| Compound | System | Method | Remark | Result |
|---|---|---|---|---|
| amorphous InGaZnO4 of low density (4.75 g/cm³) | O atom (bonded to 2 In and 1 Zn; 3.79 Å from the defect) at an O vacancy holding two H (charge 0; as two H on metals; the missing O was bonded to 2 In, 1 Ga and 1 Zn; nearest metals In at 2.0 Å, Ga at 2.3 Å, Zn at 2.6 Å, In at 2.6 Å and Zn at 3.5 Å) | r2SCAN meta-GGA | such values missed their lab check; a learned potential made the glass; includes a lasting rearrangement of the glass | ¹⁷O C_Q 4.93 MHz; electric field gradient asymmetry parameter 0.62 |
| a-InGaZnO (In:Ga:Zn = 5:1:3) | O atom (bonded to 2 In and 2 Zn; 3.14 Å from the defect) at an O vacancy holding one H (charge +1; as H on metal; the missing O was bonded to 2 In and 2 Zn; nearest metals Zn at 1.9 Å, Zn at 2.0 Å, In at 2.2 Å, In at 2.4 Å and Ga at 3.3 Å) | r2SCAN meta-GGA | such values missed their lab check; a learned potential made the glass | ¹⁷O C_Q 2.43 MHz; electric field gradient asymmetry parameter 0.56 |
| amorphous In-Ga oxide (In:Ga = 1:1) | O atom (neighbours In at 2.09 Å (which has 6 O), In at 2.18 Å (5 O), In at 2.23 Å (6 O); 3.17 Å from the defect) at an O vacancy holding one H (charge -1; as H on metal; the missing O was bonded to 2 In and 1 Ga; nearest metals Ga at 1.9 Å, In at 2.3 Å, In at 2.5 Å, In at 3.6 Å and Ga at 3.7 Å) | LAK on r2SCAN geometries | such values missed their lab check; a learned potential made the glass; it may ionize in a larger cell; metals trap two of the electrons, and in HSE06 such forms are almost never as stable as charge +1 | ¹⁷O C_Q 3.89 MHz; electric field gradient asymmetry parameter 0.75 |
| a-InGaZnO (In:Ga:Zn = 1:4:1) | O atom (bonded to 1 In, 1 Ga and 1 Zn; 2.64 Å from the defect) at an O vacancy holding two H (charge 0; as two H on metals; the missing O was bonded to 1 In, 1 Ga and 2 Zn; nearest metals Zn at 1.9 Å, Zn at 2.0 Å, In at 2.2 Å, Ga at 2.3 Å and Ga at 3.6 Å) | r2SCAN meta-GGA | such values missed their lab check; a learned potential made the glass; includes a lasting rearrangement of the glass | ¹⁷O C_Q 4.00 MHz; electric field gradient asymmetry parameter 0.33 |
| amorphous indium-gallium oxide (3:1 In:Ga) | O atom (bonded to 2 In and 1 Ga; 3.11 Å from the defect) at an O vacancy with one H 2.3 Å away (charge -1; as H on metal; the missing O was bonded to 4 In; the metals nearest to the vacant site are Ga at 1.6 Å, In at 2.2 Å, In at 2.3 Å, In at 2.6 Å and In at 3.7 Å) | HSE06 on r2SCAN geometries | such values missed their lab check; a learned potential made the glass; it may ionize in a larger cell; metals trap two of the electrons, and in HSE06 such forms are almost never as stable as charge +1 | ¹⁷O C_Q 5.53 MHz |
| amorphous gallium-zinc oxide (2:1 Ga:Zn) | O atom (bonded to 2 Ga and 1 Zn; to 2 Ga and 2 Zn without the defect; 2.56 Å from the defect) at interstitial H (charge -1; as a hydroxyl; nearest metals Ga at 2.5 Å, Zn at 2.5 Å, Zn at 2.5 Å, Zn at 2.6 Å and Ga at 2.7 Å) | r2SCAN meta-GGA | such values missed their lab check; a learned potential made the glass; metals trap two of the electrons; includes a lasting rearrangement of the glass | ¹⁷O C_Q 4.17 MHz; electric field gradient asymmetry parameter 0.34 |
| amorphous indium-zinc oxide (5:1 In:Zn) | O atom (bonded to 3 In and 1 Zn at 2.04 to 2.31 Å), quenched, defect-free, sample ID 3 | r2SCAN meta-GGA | such values missed their lab check; a learned potential made the glass | ¹⁷O C_Q -1.86 MHz; electric field gradient asymmetry parameter 0.84 |
| a-InGaZnO (In:Ga:Zn = 3:2:1) | O atom (bonded to 3 In and 1 Zn; 3.92 Å from the defect) at interstitial H (charge -1; as H on metal; nearest metals Zn at 1.7 Å, In at 1.8 Å, In at 2.6 Å, In at 3.3 Å and Ga at 3.7 Å) | r2SCAN meta-GGA | such values missed their lab check; a learned potential made the glass; usually not the lowest form at this charge | ¹⁷O C_Q 3.01 MHz; electric field gradient asymmetry parameter 0.33 |
| amorphous indium-gallium oxide (1:5 In:Ga) | O atom (bonded to 3 Ga; 2.98 Å from the defect) at an O vacancy holding one H (charge +1; as H on metal; the missing O was bonded to 3 Ga; nearest metals Ga at 2.0 Å, Ga at 2.1 Å, Ga at 2.2 Å, In at 3.5 Å and In at 3.7 Å) | r2SCAN meta-GGA | such values missed their lab check; a learned potential made the glass | ¹⁷O C_Q 6.38 MHz; electric field gradient asymmetry parameter 0.60 |
| amorphous In-Zn oxide (In:Zn = 1:3) | O atom (bonded to 1 In and 3 Zn at 1.86 to 2.20 Å), defect-free, quenched sample 7 | HSE06 on r2SCAN geometries | such values missed their lab check; a learned potential made the glass | ¹⁷O C_Q 3.97 MHz |
| amorphous gallium-zinc oxide (1:5 Ga:Zn) | O atom (neighbours Ga at 1.81 Å (which has 4 O), Zn at 1.95 Å (4 O), Zn at 1.95 Å (4 O); 3.22 Å from the defect) at an O vacancy (charge 0; the missing O was bonded to 1 Ga and 3 Zn; nearest metals Zn at 1.4 Å, Zn at 1.8 Å, Zn at 1.9 Å, Ga at 3.0 Å and Zn at 3.4 Å) | HSE06 on r2SCAN geometries | such values missed their lab check; a learned potential made the glass; includes a lasting rearrangement of the glass; the sign means little, as η is near 1 | ¹⁷O C_Q 5.60 MHz; electric field gradient asymmetry parameter 0.96 |
| a-InGaZnO (In:Ga:Zn = 2:1:2) | O atom (bonded to 1 In and 3 Zn; 3.57 Å from the defect) at interstitial H (charge -1; as H on metal; nearest metals Zn at 1.6 Å, Ga at 2.9 Å, In at 3.0 Å, Zn at 3.0 Å and In at 3.5 Å) | r2SCAN meta-GGA | such values missed their lab check; a learned potential made the glass; usually not the lowest form at this charge | ¹⁷O C_Q 3.20 MHz; electric field gradient asymmetry parameter 0.43 |
| a-InGaZnO (In:Ga:Zn = 10:1:1) | O atom (bonded to 3 In and 1 Zn; 3.30 Å from the defect) at interstitial H (charge +1; as a hydroxyl; nearest metals Zn at 2.5 Å, In at 2.8 Å, In at 2.9 Å, In at 3.0 Å and In at 3.0 Å) | LAK on r2SCAN geometries | such values missed their lab check; a learned potential made the glass; the structure isn't a minimum in HSE06; includes a lasting rearrangement of the glass | ¹⁷O C_Q 1.81 MHz |
| Ga2O3 in the amorphous phase | O atom (neighbours Ga at 1.82 Å (which has 5 O), Ga at 1.92 Å (5 O), Ga at 1.98 Å (5 O); 2.2 Å from the defect) at an O vacancy (charge 0; the missing O was bonded to 3 Ga; nearest metals Ga at 1.4 Å, Ga at 1.5 Å, Ga at 2.8 Å, Ga at 3.2 Å and Ga at 3.3 Å) | r2SCAN meta-GGA | such values missed their lab check; a learned potential made the glass; the sign means little, as η is near 1 | ¹⁷O C_Q 2.50 MHz; electric field gradient asymmetry parameter 0.96 |
| amorphous indium-zinc oxide (1:5 In:Zn) | O atom (bonded to 1 In and 2 Zn; 3.74 Å from the defect) at interstitial H (charge +1; as a hydroxyl; nearest metals Zn at 2.4 Å, Zn at 2.5 Å, Zn at 2.5 Å, Zn at 2.6 Å and In at 2.7 Å) | LAK on r2SCAN geometries | such values missed their lab check; a learned potential made the glass | ¹⁷O C_Q 4.78 MHz |
| amorphous gallium-zinc oxide (5:1 Ga:Zn) | O atom (bonded to 3 Ga at 1.80 to 1.92 Å), quenched, defect-free, sample ID 3 | r2SCAN meta-GGA | such values missed their lab check; a learned potential made the glass | ¹⁷O C_Q 5.42 MHz; electric field gradient asymmetry parameter 0.45 |
| a-InGaZnO (In:Ga:Zn = 3:1:1) | O atom (bonded to 2 In and 2 Zn; to 1 In and 2 Zn without the defect; 2.71 Å from the defect) at an O vacancy holding one H (charge -1; as H on metal; the missing O was bonded to 2 In and 2 Zn; nearest metals Zn at 1.8 Å, Zn at 1.9 Å, In at 2.1 Å, In at 2.6 Å and Zn at 3.7 Å) | HSE06 on r2SCAN geometries | such values missed their lab check; a learned potential made the glass; it may ionize in a larger cell; metals trap two of the electrons, and in HSE06 such forms are almost never as stable as charge +1 | ¹⁷O C_Q 4.95 MHz |
| a-InGaZnO (In:Ga:Zn = 5:1:6) | O atom (bonded to 1 In, 1 Ga and 2 Zn; 1.89 Å from the defect) at an O vacancy (charge 0; the missing O was bonded to 2 In and 2 Zn; nearest metals In at 1.8 Å, In at 1.9 Å, Zn at 2.0 Å, Zn at 2.6 Å and Ga at 3.7 Å) | r2SCAN meta-GGA | such values missed their lab check; a learned potential made the glass | ¹⁷O C_Q 1.67 MHz; electric field gradient asymmetry parameter 0.21 |
| amorphous indium-zinc oxide (1:1 In:Zn) | O atom (bonded to 3 In and 1 Zn; 2.43 Å from the defect) at an O vacancy with one H 4.2 Å away (charge +1; as H on metal; the missing O was bonded to 3 In and 1 Zn; the metals nearest to the vacant site are In at 2.0 Å, In at 2.3 Å, In at 2.5 Å, Zn at 2.6 Å and Zn at 2.6 Å) | LAK on r2SCAN geometries | such values missed their lab check; a learned potential made the glass | ¹⁷O C_Q -2.48 MHz |
| amorphous In-Zn oxide (In:Zn = 2:1) | O atom (bonded to 3 In and 2 Zn; to 3 In and 1 Zn without the defect; 2.79 Å from the defect) at an O vacancy holding one H (charge +1; as H on metal; the missing O was bonded to 2 In and 2 Zn; nearest metals Zn at 2.2 Å, Zn at 2.3 Å, In at 2.3 Å, In at 2.6 Å and In at 3.0 Å) | HSE06 on r2SCAN geometries | such values missed their lab check; a learned potential made the glass | ¹⁷O C_Q -1.49 MHz |
| a-InGaZnO (In:Ga:Zn = 1:3:6) | O atom (bonded to 3 Ga; 3.87 Å from the defect) at an O vacancy holding two H (charge +2; as one H on metal and a hydroxyl; the missing O was bonded to 1 Ga and 3 Zn; nearest metals Ga at 1.6 Å, Zn at 2.1 Å, Zn at 2.1 Å, Zn at 2.6 Å and In at 3.4 Å) | HSE06 on r2SCAN geometries | such values missed their lab check; a learned potential made the glass | ¹⁷O C_Q 4.33 MHz |
| a-InGaZnO (In:Ga:Zn = 1:3:2) | O atom (bonded to 1 In and 3 Ga; to 1 In and 2 Ga without the defect; 3.40 Å from the defect) at an O vacancy (charge 0; the missing O was bonded to 3 Ga; nearest metals Ga at 1.6 Å, Ga at 2.5 Å, Zn at 2.6 Å, Ga at 2.6 Å and Ga at 3.3 Å) | HSE06 on r2SCAN geometries | such values missed their lab check; a learned potential made the glass | ¹⁷O C_Q 2.37 MHz |
| a-InGaZnO (In:Ga:Zn = 1:1:4) | O atom (bonded to 1 In and 3 Zn; 3.13 Å from the defect) at an O vacancy holding one H (charge -1; as H on metal; the missing O was bonded to 1 In and 2 Zn; nearest metals Zn at 1.6 Å, Zn at 1.8 Å, In at 1.8 Å, In at 2.8 Å and Zn at 2.8 Å) | LAK on r2SCAN geometries | such values missed their lab check; a learned potential made the glass; metals trap two of the electrons, and in HSE06 such forms are almost never as stable as charge +1 | ¹⁷O C_Q -1.55 MHz |
| amorphous gallium-zinc oxide (1:1 Ga:Zn) | O atom (bonded to 2 Ga and 1 Zn; 3.48 Å from the defect) at interstitial H (charge -1; as a hydroxyl; nearest metals Ga at 2.3 Å, Zn at 2.4 Å, Zn at 2.6 Å, Zn at 2.7 Å and Zn at 2.9 Å) | r2SCAN meta-GGA | such values missed their lab check; a learned potential made the glass; metals trap two of the electrons | ¹⁷O C_Q 5.15 MHz; electric field gradient asymmetry parameter 0.50 |
| amorphous In-Ga-Zn oxide (In:Ga:Zn = 2:1:1) | O atom (bonded to 2 In, 1 Ga and 1 Zn; 2.70 Å from the defect) at an O vacancy (charge +2; the missing O was bonded to 2 Ga and 1 Zn; nearest metals Ga at 1.8 Å, Zn at 1.9 Å, Ga at 2.7 Å, Ga at 2.7 Å and Ga at 3.4 Å) | HSE06 on r2SCAN geometries | such values missed their lab check; a learned potential made the glass | ¹⁷O C_Q 3.17 MHz |
| a-InGaZnO (In:Ga:Zn = 2:3:1) | O atom (bonded to 2 In and 1 Ga; 3.62 Å from the defect) at interstitial H (charge +1; as a hydroxyl; nearest metals Ga at 2.3 Å, Ga at 2.6 Å, In at 2.6 Å, In at 3.0 Å and Ga at 3.0 Å) | LAK on r2SCAN geometries | such values missed their lab check; a learned potential made the glass | ¹⁷O C_Q 4.55 MHz |
| amorphous indium-gallium oxide (2:1 In:Ga) | O atom (bonded to 4 In; 2.93 Å from the defect) at an O vacancy (charge +2; the missing O was bonded to 2 In and 1 Ga; nearest metals Ga at 2.0 Å, In at 2.2 Å, In at 2.6 Å, In at 3.0 Å and Ga at 3.4 Å) | HSE06 on r2SCAN geometries | such values missed their lab check; a learned potential made the glass; the sign means little, as η is near 1 | ¹⁷O C_Q -2.49 MHz |
| a-InGaZnO (In:Ga:Zn = 1:2:1) | O atom (neighbours Ga at 1.82 Å (which has 3 O), Ga at 1.87 Å (4 O), In at 2.38 Å (5 O); 2.36 Å from the defect) at an O vacancy holding one H (charge +1; as H on metal; the missing O was bonded to 1 In and 2 Ga; nearest metals Ga at 1.9 Å, In at 2.1 Å, Ga at 2.4 Å, Zn at 2.8 Å and In at 3.6 Å) | r2SCAN meta-GGA | such values missed their lab check; a learned potential made the glass | ¹⁷O C_Q 6.80 MHz; electric field gradient asymmetry parameter 0.26 |
| a-InGaZnO (In:Ga:Zn = 2:1:3) | O atom (bonded to 1 In, 1 Ga and 2 Zn at 1.95 to 2.26 Å), quenched, defect-free, sample ID 5 | HSE06 on r2SCAN geometries | such values missed their lab check; a learned potential made the glass | ¹⁷O C_Q 2.49 MHz |
| amorphous In-Ga oxide (In:Ga = 1:2) | O atom (bonded to 3 Ga; 2.58 Å from the defect) at an O vacancy holding one H (charge -1; as H on metal; the missing O was bonded to 1 In and 2 Ga; nearest metals Ga at 1.7 Å, Ga at 1.9 Å, In at 2.2 Å, In at 3.2 Å and Ga at 3.5 Å) | HSE06 on r2SCAN geometries | such values missed their lab check; a learned potential made the glass; the structure isn't a minimum in HSE06; metals trap two of the electrons, and in HSE06 such forms are almost never as stable as charge +1 | ¹⁷O C_Q 6.89 MHz |
| a-InGaZnO (In:Ga:Zn = 4:1:1) | O atom (bonded to 2 In, 1 Ga and 1 Zn; 3.78 Å from the defect) at an O vacancy (charge 0; the missing O was bonded to 3 In; nearest metals In at 1.5 Å, In at 2.3 Å, In at 2.8 Å, In at 3.8 Å and In at 3.9 Å) | LAK on r2SCAN geometries | such values missed their lab check; a learned potential made the glass; includes a lasting rearrangement of the glass | ¹⁷O C_Q -2.88 MHz |
| amorphous indium-zinc oxide (1:2 In:Zn) | O atom (bonded to 1 In and 3 Zn at 2.00 to 2.17 Å), quenched, defect-free, sample ID 4 | r2SCAN meta-GGA | such values missed their lab check; a learned potential made the glass; the sign means little, as η is near 1 | ¹⁷O C_Q -2.21 MHz; electric field gradient asymmetry parameter 0.95 |